Simulation summary

α-Al2O3 [R-3c], Os on Al's site, charge +3, spin 1, about C1 symmetry, nucleus: O with 1 Os at 1.84 Å and 3 Al at 1.94 to 2.19 Å, 1.84 Å from the atom with the most spin
functional: hybrid DFT (HSE06)
isotropic part of the ¹⁷O hyperfine tensor: -3.82 MHz
¹⁷O anisotropic HFCC A$_{aniso}$ (A∥ = A$_{iso}$ + 2A_aniso): -10.7 MHz
¹⁷O NQCC: 3.53 MHz
EFG asymmetry parameter η: 0.78
Voronoi atomic spin population ρ: 0.120 electrons
local s-channel spin population (PAW-sphere projection): 0.001 electrons

indium zinc oxide (amorphous, 1 In per 2 Zn), Zn atom (bonded to 4 O; 2.87 Å from the defect) at an O vacancy (charge 0; the missing O was bonded to 3 Zn; nearest metals Zn at 1.5 Å, Zn at 1.7 Å, Zn at 1.7 Å, Zn at 2.9 Å and Zn at 3.2 Å)
functional: HSE06 on r²SCAN geometries
remark: such values missed their lab check; a learned potential made the glass
⁶⁷Zn quadrupolar coupling constant C_Q: -22.7 MHz

Nb1 Si2 [P6$_2$22], vacancy-mediated osmium diffusion, substitutional on the Nb site, paired with a Nb vacancy, chemical potentials limited by the elemental phases or spontaneous vacancy formation, competing compounds neglected
functional: DFT (r2SCAN)
remark: this method missed its lab check; an upper bound; diffusion in real samples may be far faster
activation energy of diffusion with equilibrium vacancies, Nb-rich: 8.78 eV
activation energy of diffusion with equilibrium vacancies, Si-rich: 7.18 eV

amorphous In-Ga oxide (In:Ga = 2:1), O atom (bonded to 1 In and 2 Ga at 1.84 to 2.07 Å), defect-free, quenched sample 6
functional: LAK on r²SCAN geometries
remark: such values missed their lab check; a learned potential made the glass
NQCC C_Q for ¹⁷O: 3.64 MHz

defect complex of an oxygen vacancy and an added hydrogen atom near the a-HfO$_2$/a-InGaZnO$_4$ heterointerface, distance from interface 1 into the amorphous InGaZnO$_4$: 0.8 Å
functional: HISS
remark: one site in one model; a metastable level in HSE06; the passivant doesn't stay bonded at the defect; includes a wider rearrangement of the stack; the same calculation in HSE06 missed its lab check
thermodynamic charge-state transition energy (+2/+1) measured from the valence band top of amorphous InGaZnO$_4$: 2.21 eV

unsupported GaN(110) film (NaCl structure, Fm-3m, 10 cation layers), 2 by 2 cell, each surface having taken up 5 H$_2$O for every 50 Å²
functional: PBEsol on r²SCAN+rVV10 geometries
remark: not checked against measurements
excess energy over bulk wurtzite (space group P63mc) and isolated H$_2$O at 0 K: 523.9 meV per cation
relative energy of the parent bulk structure with respect to wurtzite (P63mc): 873.2 meV per cation

silicon-germanium bond oxidation reaction between HO$_2$⁻(aq) and Si(OSiH$_3$)$_2$(GeH$_3$)-GeH$_3$ (cluster representation of SiGe with its native oxide on top), 3 additional explicit water molecules, 1 M etchant, stepwise oxidation
functional: ωB97M-V/C-PCM//B3LYP-D4
remark: this method missed its lab check; rough, as its top isn't a saddle; ωB97M-V's barriers for Ge and SiGe are far above those from measured etch rates
log₁₀(k$_{TST}$/s⁻¹) per bond (25 °C, [etchant] = 1 M): 5.9

interstitial O near the interface of HfO2 on Si(001), 0.7 Å into the Si from interface 1, the upper (001) face of Si against HfO2, bonded to 2 Hf + 1 Si at charge 0, bonded to 3 Hf at charge -2
functional: HISS
remark: one site in one model; a metastable level in HSE06; includes a wider rearrangement of the stack; its rebonding leaves an atom further out short of a bond; not converged with the cell's size; its depth differs with its charge; the same calculation in HSE06 missed its lab check
Fermi energy relative to the Si VBM at which charge states -1 and -2 are equally stable: 0.71 eV

solid Fe(C14H14O) (C14H14O has SMILES CC(CC([O-])=C1C=CC=C1)c1cc[cH-]c1), crystallizing as discrete molecules in P212121, with Z = 4 for the primitive cell
functional: r²SCAN+rVV10//rev-vdW-DF2
remark: the same calculation in rev-vdW-DF2 missed its lab check on differences between like compounds; melting and decomposition are ignored
log10 VP (Pa, 25 °C): -4.2
log10 VP (Pa, 75 °C): -1.3
log10 VP (Pa, 125 °C): 0.9
log10 VP (Pa, 175 °C): 2.6
solid–vapour equilibrium temperature at 1 Torr: 434 K

surface decomposition of AlHCl* to AlCl* + H* on the Al termination of NiAl(100)
functional: r²SCAN+rVV10//rev-vdW-DF2
remark: this method puts whole depositions too far uphill
energy change of the surface reaction, each species adsorbed on its own: -0.26 eV

R3m-phase InGaZnO$_4$ doped on the O site at Br/(Br + O) = 2.78 at.% (1.4×10²¹ Br atoms/cm³), crystal with Ga and Zn in separate layers, periodic array of neutral dopants, site beside 1 Ga and 3 Zn, at the undoped r2SCAN lattice, site symmetry m
functional: DFT (r2SCAN)
remark: not checked against measurements
average linear lattice strain if the cell were allowed to relax: 0.874 %
fractional change in the c lattice constant if the supercell were relaxed: 1.709 %
strain ⊥ c expected on cell optimisation: 0.456 %
fractional lattice constant change divided by dopant number density: 6.41 Å3
theoretical lattice-strain contribution to the doping-induced band gap change: -0.122 eV

reaction CNH2* → NH2* + C* on Al-terminated D023-ZrAl3(110)
functional: r²SCAN+rVV10//rev-vdW-DF2
remark: not checked against measurements
energy change of the surface reaction, each species adsorbed on its own: -1.38 eV